DFT results

Calculations on Ba<sub>2</sub>GeP<sub>2</sub> [P2<sub>1</sub>/c] with r2SCAN meta-GGA yield a magnetic moment of 0.0 μ_B/atom.
With r2SCAN+rVV10, we obtain for U<sub>8</sub>NbSb<sub>8</sub>Te<sub>7</sub> [I4mm] (remark: the magnetic order is undecided) a magnetic moment of 0.9 μ_B/atom.
With rev-vdW-DF2, we obtain for InGaS<sub>3</sub> [Cmc2<sub>1</sub>] a magnetic moment of 0.0 μ_B/atom.
With r2SCAN+rVV10, we obtain for tritin octafluoride (Sn<sub>3</sub>F<sub>8</sub>) [P2<sub>1</sub>/c] a magnetic moment of 0.0 μ_B/atom.
With r2SCAN meta-GGA, we obtain for Sr<sub>3</sub>Ga<sub>4</sub> [Immm] a magnetic moment of 0.0 μ_B/atom.
Calculations on MgSbF5 [P21/c] with r2SCAN+rVV10 yield a magnetic moment of 0.0 μ_B/atom.
With r2SCAN meta-GGA, we obtain for Hf<sub>8</sub>Zr<sub>7</sub>ReO<sub>32</sub> [P1] (remark: the magnetic order is undecided) a magnetic moment of 0.1 μ_B/atom.
With r2SCAN meta-GGA, we obtain for K2TiSi3O9 [R3] a magnetic moment of 0.0 μ_B/atom.
With r2SCAN meta-GGA, we obtain for Ni<sub>3</sub>Ga<sub>4</sub>Al<sub>3</sub> [Im-3m] a magnetic moment of 0.0 μ_B/atom.
With r2SCAN meta-GGA, we obtain for ThCu<sub>6</sub>Si<sub>2</sub> [P4/mmm] a magnetic moment of 0.0 μ_B/atom.
Calculations on BaCuSeF [P4/nmm] with r2SCAN meta-GGA yield a magnetic moment of 0.0 μ_B/atom.
With HSEsol, we obtain for Ca<sub>8</sub>Y<sub>7</sub>Bi<sub>8</sub>ZrSe<sub>32</sub> [C2/m] a magnetic moment of 0.0 μ_B/atom.
With r2SCAN+rVV10, we obtain for Li<sub>2</sub>ZnGe<sub>3</sub> [P3m1] a magnetic moment of 0.0 μ_B/atom.
With r2SCAN meta-GGA, we obtain for LiIrIn<sub>2</sub> [Fm-3m] a magnetic moment of 0.0 μ_B/atom.
With r2SCAN+U, we obtain for MgNiO<sub>2</sub> [I4<sub>1</sub>/amd] a magnetic moment of 0.0 μ_B/atom.
Calculations on dicalcium cuprate (Ca<sub>2</sub>CuO<sub>3</sub>) [Immm] with r2SCAN+rVV10 yield a magnetic moment of 0.0 μ_B/atom.
With r2SCAN meta-GGA, we obtain for Bi3AlO6 [Cmc21] a magnetic moment of 0.0 μ_B/atom.
With r2SCAN meta-GGA, we obtain for Ag<sub>5</sub>Au<sub>3</sub>S<sub>4</sub> [P1] a magnetic moment of 0.0 μ_B/atom.
Calculations on KMo(PO4)2 [C2/m] with r2SCAN+U (remark: the magnetic order is undecided) yield a magnetic moment of 0.1 μ_B/atom.
In the lab, Co (Im-3m) shows a saturation moment per atom of 1.41 μB (bcc). Calculations on Co [Im-3m] with r2SCAN meta-GGA yield a magnetic moment of 1.9 μ_B/atom.
Calculations on rubidium graphite (RbC<sub>8</sub>) [Fddd] with r2SCAN meta-GGA yield a magnetic moment of 0.0 μ_B/atom.
Calculations on tantalum trisulfide (TaS<sub>3</sub>) [C2/m] with r2SCAN meta-GGA yield a magnetic moment of 0.0 μ_B/atom.
With r2SCAN+rVV10, we obtain for In<sub>24</sub>IrAs<sub>7</sub>Se<sub>48</sub> [P1] a magnetic moment of 0.0 μ_B/atom.
Calculations on Ba2ZnO3 [C2/c] with r2SCAN meta-GGA yield a magnetic moment of 0.0 μ_B/atom.
Calculations on AsSe2 [C2] with r2SCAN+D4 yield a magnetic moment of 0.0 μ_B/atom.
With r2SCAN meta-GGA, we obtain for HgP [C2/m] a magnetic moment of 0.0 μ_B/atom.
Calculations on anti-Ruddlesden-Popper Na<sub>4</sub>OI<sub>2</sub> with r2SCAN meta-GGA yield a magnetic moment of 0.0 μ_B/atom.
Calculations on Mn<sub>6</sub>Fe<sub>2</sub>Co [P2<sub>1</sub>/m] with r2SCAN meta-GGA yield a magnetic moment of 0.0 μ_B/atom.
Calculations on Co<sub>3</sub>Ir [Pm-3m] with r2SCAN meta-GGA yield a magnetic moment of 1.7 μ_B/atom.
Calculations on Sr<sub>3</sub>Ag<sub>4</sub>Zn<sub>4</sub> [Immm] with r2SCAN meta-GGA yield a magnetic moment of 0.0 μ_B/atom.
With DFT (PBEsol), we obtain for Ca3Pd4Ge4 [Immm] a magnetic moment of 0.0 μ_B/atom.
With r2SCAN+U, we obtain for Mg<sub>2</sub>Cr<sub>3</sub>O<sub>8</sub> [P6<sub>3</sub>mc] a magnetic moment of 0.5 μ_B/atom.